Within RPBE on r²SCAN geometries, migration of the Pt interstitial in TaN (P-62m, hexagonal) (remark: not checked against measurements; may not be converged with the cell's size) is found to have a transition-state solution energy of Pt, highest saddle, vs. elemental bulk Pt of 10.24 eV.
Migration of the Fe interstitial in ZrB2 (P6/mmm, hexagonal) was studied in PBEsol on r²SCAN geometries (remark: not checked against measurements; may not be converged with the cell's size), where its transition-state solution energy of Fe, highest saddle, vs. elemental bulk Fe equals 8.20 eV.